GAM gives the (110) surface of AgCu2GaS4 [Pmn21] (9.7 Å film) (remark: doubtful: it includes the strain energy of another functional's geometry) a surface energy γ of 0.23 J m⁻².
DFT-r2SCAN predicts that Sc₄AsTe₃Se [Cm, No. 8] has a bulk modulus of 55 GPa.
PET-OMat-S (machine-learned potential) gives Y₃Al [Pm3̄m, No. 221] a formation energy from the elements of -0.19 eV/atom.
BEEF-vdW gives the Ti(Hf) defect in ordered Hf₀.₂₅Zr₀.₇₅N [P6̄m2, No. 187] (1 in 4) a density of states N(E) averaged over approximately E_F ± 0.4 eV of 0.296 states/eV per atom.
HISS gives the Siᵢ[0] defect in ordered Sn₀.₂Si₀.₈ [Cm, No. 8] (30-atom cell) a theoretical max. energy gap near E_F of 0.311 eV and a theoretical energy gap between occupied and unoccupied states of 0.311 eV.
DFT-r2SCAN gives the (100) surface of KNa₂VSe₄ [I4̄2m, No. 121] (7.5 Å film) an EA of 4.44 eV.
DFT-HSE06 predicts that the (100) surface of Fe4Co3Pd [I4/mmm] (3.8 Å film) has a theoretical E_gap of 0.00 eV.
r²SCAN+rVV10 predicts that Ca₂PtO₄ [Pbam, No. 55] has a theoretical lowest direct bandgap of 1.764 eV.
DFT (LDA) gives the (101) surface of MgZr₂Ir₃ [P4/mmm, No. 123] (12.4 Å film) a density of states N(E) averaged over approximately E_F ± 0.2 eV of 0.512 states/eV per atom.
DFT-PBEsol gives MnCo₂Al₃ [P4/mmm, No. 123] a theoretical E_gap of 0.00 eV.
DFT-r2SCAN predicts that AgZn₂AlS₄ [I4̄2m, No. 121] has a formation energy from the elements of -0.96 eV/atom.
GFN1-xTB (tight binding) predicts that Nb2MoReS8 [Imm2] has a density of states N(E) averaged over approximately E_F ± 0.4 eV of 0.652 states/eV per atom.
DFT-r2SCAN predicts that the (101̄0) surface of PbSnS₂ [P3̄m1, No. 164] (8.3 Å film) has an EA of 3.90 eV.
DFT-HSE06 predicts that NiAuSn₃ [P2₁/c, No. 14] has a theoretical E_gap of 0.00 eV.
vdW-DF2 gives the Sn(P) defect in Sr₃Ca₃As₄P₂ [P6̄2m, No. 189] (1 in 6) (remark: doubtful) a total magnetization of the cell of 0.496 μB and a largest single-site spin moment (m_max) of 0.097 μB.
r²SCAN+D3(BJ) gives the V(In)[0] defect (next to 1 In and 3 Se) in In₂GaSe₃ [C2/m, No. 12] (36-atom cell) an average outward breathing displacement of the defect's nearest neighbours of -0.369 angstrom and a maximum atomic displacement in the host lattice of 0.840 angstrom.
r²SCAN+rVV10 predicts that YPt2Pd [P4/mmm] has a density of states N(E) averaged over approximately E_F ± 0.4 eV of 0.635 states/eV per atom.
AM05 predicts that CaAu₂In [Fm3̄m, No. 225] has a density of states N(E) averaged over approximately E_F ± 0.4 eV of 0.367 states/eV per atom.
r²SCAN+rVV10 gives the Ca(Na) defect in NaCrF₆ [Fm3̄m, No. 225] (1 in 4) (remark: doubtful: the run may have ended in a false, metastable or unconverged electronic or spin state) a density of states N(E) averaged over approximately E_F ± 0.4 eV of 0.391 states/eV per atom.
DFT-HSE06 predicts that a slab model of the (100) surface of WMoCr (about 9 Å thick (on the ordered crystal's own axes), with V for the outermost Cr) has a density of states N(E) averaged over approximately E_F ± 0.2 eV of 0.689 states/eV per atom.
r²SCAN+rVV10 gives the Sb(Si) defect (site 1 of 3) in breyite (CaSiO₃) [P1̄, No. 2] (1 in 6) a substitution energy E_sub of 6.88 eV.
rev-vdW-DF2 gives the In(Sn) defect in a sheet of SnSeTe (1 in 8) a substitution energy E_sub of -0.09 eV.
MACE-MPA-0 (machine-learned potential) gives the (100) surface of PuOCl [P4/nmm, No. 129] (3.9 Å film) a surface energy γ of 0.29 J m⁻².
DFT-r2SCAN gives the Ga(Cd) defect in ordered Cd₀.₂₅Zn₀.₇₅O [I4̄2m, No. 121] (1 in 4) a lattice parameter a of 4.667 angstrom, a lattice parameter c of 9.247 angstrom, an average distance from the impurity site to the 4 nearest atoms of 1.889 angstrom and a relative change in volume per atom of -1.456 %.
rVV10 gives the Au(Rh)[0] defect in Y₃Rh₂AuIn₃ [P31m, No. 157] (27-atom cell, from the pure elements) (remark: doubtful: it includes the strain energy of another functional's geometry) a defect formation energy of -0.09 eV.
DFT-HSE06 gives CsRbPdH₄ [P4̄n2, No. 118] a theoretical E_gap of 4.26 eV.
DFT-r2SCAN predicts that a neutral Ar interstitial in Sc3ZnO [Pm-3m] (40-atom cell) has a maximum atomic displacement in the host lattice of 0.628 angstrom.
DFT-PBEsol predicts that the (10-10) surface of Zr3Pt2AuAl3 [P-62m] (17.7 Å film) has a surface energy γ of 2.15 J m⁻².
DFT-PBEsol predicts that the Ga(In) defect (site 2 of 4) in Ni₆CuIn₅ [P6̄m2, No. 187] (1 in 15) has a density of states N(E) averaged over approximately E_F ± 0.4 eV of 0.562 states/eV per atom.
DFT-r2SCAN predicts that the In(Ag) defect in FePd₉Ag₂ [P4/mmm, No. 123] (1 in 4) has a density of states N(E) averaged over approximately E_F ± 0.4 eV of 0.802 states/eV per atom, a spin polarization P close to the Fermi level of -23.40 %, a total magnetization of the cell of 10.42 μB and a largest single-site spin moment (m_max) of 3.592 μB.
r²SCAN+rVV10 predicts that the Sn(Bi) defect in a sheet of SiBiTe₃ (1 in 6) (remark: doubtful) has a total magnetization of the cell of 0.497 μB and a largest single-site spin moment (m_max) of 0.074 μB.
r²SCAN+rVV10 predicts that the (110) surface of BaCuMnSe₃ [Cmcm, No. 63] (7.6 Å film) (remark: doubtful: it includes the strain energy of another functional's geometry) has a surface energy γ of 0.52 J m⁻².